{"compound": "rhombohedral Sc2GeTe", "space_group": "R-3m", "method": "PBEsol", "density of states within about 0.4 eV of the Fermi level [states/eV per atom]": 0.247}
{"compound": "tetragonal Mg5PtZn4", "space_group": "P4/mmm", "system": "Al substitutional on Mg (Al(Mg)) (next to 6 Mg and 8 Zn), 1 in 20", "method": "r2SCAN", "remark": "doubtful", "density of states within about 0.4 eV of the Fermi level [states/eV per atom]": 0.273}